crystal; symmetry; system; method; remark; result
SbP5; Cm; Ge substituting for P (site 2 of 5), 1 in 30; r2SCAN+D3(BJ)-ATM+SOC; -; calculated occupied-unoccupied gap 0.000 eV
Os5Ru4As6; R3; -; HSE06; doubtful: it includes the strain energy of another functional's geometry; heat of formation 0.10 eV atom⁻¹
MgSc5Ni4; P4/mmm; (101) surface, 12.4 Å film; r²SCAN; -; "mean nearest-neighbor separation 2.670 Å; film thickness (nucleus to nucleus) 11.69 Å; minimum interatomic distance 2.512 Å"
hexagonal TaCo₆Si₆; P6/mmm, #191; -; BEEF-vdW; doubtful: it includes the strain energy of another functional's geometry; heat of formation -0.46 eV atom⁻¹
monoclinic YCuW₂O₈; P2/c, #13; -; r²SCAN; -; "calculated widest gap in the density of states around E_F 1.133 eV; calculated occupied-unoccupied gap 1.133 eV"
tetragonal Hf₃Ge₂; P4/mbm, #127; point defect Co_Hf (6-fold site), 16.7% Co doping; PBEsol; -; electronic density of states near the Fermi level (within about 0.4 eV) 0.612 states/eV per atom
monoclinic In₂Ga₃Al₃P₈; Pm, #6; point defect V_Al⁰ (site 1 of 3), 32-atom supercell, referenced to the pure elements; r2SCAN+rVV10; -; formation enthalpy 5.08 eV
ThSe2Cl2; C2/m; sheet, 3 layers; vdW-DF-cx; -; electron affinity χ 4.55 eV
monoclinic AuAsTe; P2₁/c, #14; -; r²SCAN; -; heat of formation -0.01 eV atom⁻¹
monoclinic In₂Al₃P₅(100); C2, #5; slab thickness = 13.3 Å; PBEsol+D3(BJ); -; E_vac − E_VBM 4.62 eV
tetragonal LiUN₂(001); I4₁/amd, #141; slab thickness = 5.5 Å; LDA; -; calculated band gap E_g 0.00 eV
orthorhombic MnPd₃PtZn₃; Pmmm, #47; -; PET-OMat-S (machine-learned potential); -; "transverse wave speed c_T in a polycrystalline solid 2.205 km s⁻¹; Debye temperature from elastic constants 301.1 K"